DFT-r2SCAN gives ScZr2Sb2 in #127 a ρλ product along the least favorable axis of 65.6 ×10⁻¹⁶ Ω m².
DFT-r2SCAN gives Ho6Mn23 in #225 a reflectance at a wavelength of 450 nm of 45 %, a reflectance at a wavelength of 550 nm of 53 %, a reflectance at a wavelength of 633 nm of 55 % and a reflectance at a wavelength of 650 nm of 55 %.
DFT-HSE06 predicts that Na2TiSb2Se6 in #12 has a theoretical minimum direct band gap of 0.93 eV, a theoretical E_g (with SOC) of 0.84 eV and a theoretical smallest same-k valence-to-conduction gap with SOC of 0.90 eV.
DFT-r2SCAN predicts that RhPtGe4 in C2/c has a density of electronic states at ε_F of 0.33 per eV per atom.
DFT-HSE06 gives C14H14BrN in #2 a theoretical minimum direct band gap of 4.40 eV and a theoretical E_g (with SOC) of 4.39 eV.
DFT-r2SCAN predicts that Ta3Ir4Al in P4/mmm has a Drude plasma frequency of 6.51 eV, a v_F,rms of 6.56 ×10⁵ m/s, a ρ·λ of 8.37 ×10⁻¹⁶ Ω m², a minimum plasma energy ħω_p of 5.47 eV, a largest intraband plasma frequency of 6.98 eV and an electrical resistivity times electron mean free path (ρ·λ) for transport along the best axis of 7.00 ×10⁻¹⁶ Ω m².
DFT-r2SCAN predicts that Sc2HfPd3 in #65 has an interband imaginary permittivity ε″ at 0.5 eV of 33, an interband imaginary permittivity ε″ at 0.75 eV of 35, an interband imaginary permittivity ε″ at 1 eV of 20, an interband imaginary permittivity ε″ at 1.25 eV of 15, an interband imaginary permittivity ε″ at 1.5 eV of 9.6 and an interband imaginary permittivity ε″ at 2 eV of 6.3.
DFT-r2SCAN predicts that YNiCuSn in #216 has an average Bader volume of Y of 14.2 Å3, an average Bader volume of Ni of 16.6 Å3, an average Bader volume of Cu of 15.6 Å3 and an average Bader volume of Sn of 22.4 Å3.
r²SCAN+rVV10 shifted to the HSE06 gap gives Rb2Y2TeS3 in P3m1 an index of refraction at 589 nm for light polarized perpendicular to the c-axis of 2.52 and an index of refraction for c-polarized light (589 nm) of 2.32.
DFT-r2SCAN predicts that VCoNi in #63 has a Co NQCC (absolute value) of 31.4 MHz, a highest ν_NQR(Co) of 6.59 MHz, an EFG tensor eigenvalue V_zz for Ni of 1.83 ×10²¹ V/m², an EFG asymmetry parameter η at the Ni site of 0.47, a Ni NQCC (absolute value) of 7.18 MHz and a highest ν_NQR(Ni) of 3.72 MHz.
DFT-r2SCAN predicts that CaTaGe3 in #194 has a reflectance at a wavelength of 450 nm of 49 %, a reflectance at a wavelength of 550 nm of 49 %, a reflectance at a wavelength of 633 nm of 52 % and a reflectance at a wavelength of 650 nm of 53 %.
DFT-r2SCAN predicts that La2Cu4InAl3 in P-4m2 has an interband imaginary permittivity ε″ at 3 eV of 7.9 and an interband imaginary permittivity ε″ at 5 eV of 8.7.
DFT-r2SCAN predicts that Ca2Pt7CuP3 in #119 has a real relative permittivity (n² − k²) at 633 nm of -5.2 and an optical dielectric constant (imaginary part, 633 nm) of 21.
r²SCAN shifted to the HSE06 gap gives ordered Na0.5Li0.5BNH5 in #2 an absorption threshold for vertical transitions at α = 1 μm⁻¹ of 6.01 eV, a theoretical absorption edge offset above E_g of 0.45 eV, an absorption threshold for vertical transitions at α = 10 μm⁻¹ of 7.13 eV, a linear absorption coefficient (direct transitions, 589 nm) of 0.00 per μm and an ideal solar conversion efficiency of a 0.5 micron thick PV cell without phonon-assisted absorption of 0.0 %.
DFT-r2SCAN predicts that Mg2AuGa2 in C2/m has a density of electronic states at ε_F of 0.29 per eV per atom.
r²SCAN+rVV10 shifted to the HSE06 gap predicts that C14H13N5O5S in P-1 has an index of refraction at 39° to the b-axis for a wavelength of 589 nm of 1.53, a refractive index at 589 nm in a direction 29° from the a axis of 1.94 and a n(589 nm) at 39° from c of 1.97.
DFT-r2SCAN gives FePd12Sb3 in #123 a theoretical E_g (with SOC) of 0.00 eV.
DFT-r2SCAN predicts that ScIrO4 in #14 has a G-modulus of 73.8 GPa, a tensile modulus of 196 GPa, a Poisson ratio (ν) of 0.33, a crystal density of 7.46 g cm⁻³, a bulk modulus of 192 GPa and a universal elastic anisotropy (A_U) of 0.65.
DFT-r2SCAN predicts that Y7Co2Se2 in Imm2 has a Drude plasma frequency of 1.06 eV, a v_F,rms of 1.30 ×10⁵ m/s, a ρ·λ of 64.8 ×10⁻¹⁶ Ω m², a minimum plasma energy ħω_p of 0.48 eV, a largest intraband plasma frequency of 1.55 eV and an electrical resistivity times electron mean free path (ρ·λ) for transport along the best axis of 34.6 ×10⁻¹⁶ Ω m².
DFT-HSE06 predicts that YVSeS3 in P-1 has a theoretical E_g of 1.8 eV.
DFT-r2SCAN gives Ca2Ag3AuAl4 in P-4m2 a mean Bader charge on calcium atoms of 1.42 e, a mean Bader charge on silver atoms of -1.78 e, a mean Bader charge on gold atoms of -1.99 e and a mean Bader charge on aluminum atoms of 1.12 e.
DFT-r2SCAN gives Y2MgPd2 in #127 a density of electronic states at ε_F of 0.71 per eV per atom.
DFT-r2SCAN gives Ca2MgPd3 in #166 an interband imaginary permittivity ε″ at 3 eV of 7.3 and an interband imaginary permittivity ε″ at 5 eV of 5.5.
DFT-r2SCAN predicts that Ba4MgAg in #123 has a real relative permittivity (n² − k²) at 633 nm of -3.0 and an optical dielectric constant (imaginary part, 633 nm) of 7.2.